Calculated properties

1. organosilicate glass (SiCOH) with CH2 as a quarter of its bridges (modelled as Si32C16O48H32), reaction Si-O + HF → Si-F + H-O of one molecule with one Si-O bond, at one 1.63 Å bond picked for a low transition state, with the attacked Si bonded to 3 O and 1 C, and the leaving O to 2 Si at an angle of 138° to the bond, at the transition state: r2SCAN+rVV10 (remark: the glass is a bond-switching model; the highest of 2 saddles) net atomic charge on the attacked Si (Bader) 3.13 e, net Bader charge on the departing O -1.56 e, AIM charge on the fluorine atom from the reactant molecule -0.81 e, atoms-in-molecules (AIM) net charge of the transferred hydrogen 0.68 e
2. hydrogenated amorphous silicon carbide (SiC:H) with 42% H (modelled as Si40C44H60), reaction Si-H + H2O → Si-OH + H2 of one molecule with one Si-H bond, at one 1.48 Å bond picked as typical, with the attacked Si bonded to H at 1.48, C at 1.87, C at 1.89 and C at 1.90 Å, and the leaving H to 1 Si, with the molecule beside it, before it reacts: r2SCAN+rVV10 (remark: the glass is a bond-switching model) net atomic charge on the attacked Si (Bader) 2.72 e, net Bader charge on the departing H -0.67 e, AIM charge on the oxygen atom from the reactant molecule -1.26 e, atoms-in-molecules (AIM) net charge of the transferred hydrogen 0.62 e
3. non-crystalline SiCN hydrogenated to 39 at.% H (cell formula Si36N22C28H54), reaction Si-CH3 + CH3OH → Si-OCH3 + CH4 of one molecule with one Si-CH3 bond, in the product state for a single 1.86 Å bond selected for its low transition-state energy, attacked Si coordinated by 2 N and 2 C, leaving C by 3 H and 1 Si at 110°, 111° and 112° to that bond: r2SCAN+rVV10 (remark: the glass is a bond-switching model) net atomic charge on the attacked Si (Bader) 3.07 e, AIM charge on the oxygen atom from the reactant molecule -1.39 e
4. organosilica glass (SiCOH) with equimolar CH3 and Si (model composition Si22C22O33H66), reaction Si-CH3 + HCl → Si-Cl + CH4 of one molecule with one Si-CH3 bond, unreacted host alone, ahead of attack on Si (linked to 3 O, 1 C) with C leaving (linked to 3 H, 1 Si, at 111°/111°/111° to the bond), for one representative linkage of 1.84 Å: r2SCAN+rVV10 (remark: the glass is a bond-switching model) net atomic charge on the attacked Si (Bader) 3.15 e, net Bader charge on the departing C -0.72 e